{"formula": "Ba2MoO5", "sg": "Pna21", "xc": "DFT-r2SCAN", "vibrational free energy (50 K) [meV/atom]": 56, "vibrational free energy (100 K) [meV/atom]": 53, "vibrational free energy (200 K) [meV/atom]": 39, "vibrational free energy (298 K) [meV/atom]": 17, "vibrational free energy (600 K) [meV/atom]": -89, "vibrational free energy (1000 K) [meV/atom]": -286}
{"formula": "Sr₃In₂P₄", "sg": "No. 58", "case": "temp. 300 K", "xc": "r2SCAN+rVV10", "lattice thermal conductivity [W/(m K)]": 3.0, "isotopically pure lattice thermal conductivity [W/(m K)]": 3.0, "lattice thermal conductivity in 100 nm grains [W/(m K)]": 2.0, "lattice thermal diffusivity [mm²/s]": 2.1, "isochoric heat capacity [MJ/(m³ K)]": 1.46, "heat capacity weighted anharmonic linewidth percent of frequency": 1.6}
{"formula": "BiTe2", "sg": "C2/m", "xc": "r2SCAN and r2SCAN+rVV10", "highest polar longitudinal frequency [cm-1]": 149}
{"formula": "calcium thiogallate (CaGa₂S₄)", "sg": "No. 70", "case": "temp. 300 K", "xc": "DFT-r2SCAN", "median free path (heat carriers) [nm]": 38, "median speed (heat carriers) [km/s]": 2.8, "median lifetime (heat carriers) [ps]": 12}
{"formula": "Ca4GeP4", "sg": "P42/nmc", "case": "electrons", "xc": "HSE06+SOC", "Seebeck coefficient at 900 K (doping 1e+18 per cm³) [μV/K]": -376, "Seebeck coefficient at 900 K (doping 1e+19 per cm³) [μV/K]": -350, "Seebeck coefficient at 900 K (doping 1e+20 per cm³) [μV/K]": -169}
{"formula": "tetragonal TmAgTe₂", "case": "CB electrons", "xc": "r2SCAN+SOC", "remark": "The undoped crystal's own electrons and holes change the coefficient by 10 μV/K or more up to 10¹⁸ per cm³ at 900 K, and the second set's often at heavier doping and lower temperature too. Those values hang on the gap, and on giving electrons and holes the same relaxation time. r2SCAN usually makes a gap too narrow. In the DFT code and without spin-orbit coupling, HSE06 gives these bands a gap of 1.40 eV", "highest power factor over relaxation time (with a coefficient of at least 100 microvolt per K, 300 K) [×10¹⁰ W/(m K² s)]": 8.4, "highest power factor over relaxation time (with a coefficient of at least 100 microvolt per K, 600 K) [×10¹⁰ W/(m K² s)]": 31}
{"formula": "Sr2Re6S11", "sg": "R-3c", "case": "at 600 K", "xc": "DFT-r2SCAN", "median free path (heat carriers) [nm]": 22, "median speed (heat carriers) [km/s]": 1.9, "median lifetime (heat carriers) [ps]": 10}
{"formula": "TiNbMo", "sg": "No. 156", "xc": "DFT-r2SCAN", "phonon energy below which half of the resistivity at 77 K lies [meV]": 17}
{"formula": "Ca₂CdAs₂", "sg": "No. 36", "xc": "DFT-HSE06", "electronic permittivity": 8.89, "refractive index": 2.98, "birefringence": 0.078, "reflectance below the gap": 0.248, "electronic polarisability [Å³ per formula unit]": 21.7}
{"formula": "Na₈CeSi₆O₁₈", "sg": "No. 166", "case": "CB electrons", "xc": "HSE06+SOC", "remark": "The electrons are so heavy that they may hop rather than move in bands, which the calculation assumes", "Seebeck coefficient at 600 K (doping 1e+18 per cm³) [μV/K]": -946, "Seebeck coefficient at 600 K (doping 1e+19 per cm³) [μV/K]": -748, "Seebeck coefficient at 600 K (doping 1e+20 per cm³) [μV/K]": -550, "Seebeck coefficient at 600 K (doping 1e+21 per cm³) [μV/K]": -354}
{"formula": "NiIn₂SnO₆", "sg": "No. 146", "case": "temp. 300 K", "xc": "r2SCAN+U", "cubic forces at classical thermal displacements percent of harmonic": 15, "four phonon percent of heat carrying phonons scattering": 4, "tunnelling percent of conductivity": 2}
{"formula": "Ni3P", "sg": "Cmcm", "xc": "DFT-r2SCAN", "energy of formation [eV per atom]": -0.4, "observed": "Ni3P (I-4): formation enthalpy = -50.2 kcal/mol (298 K)"}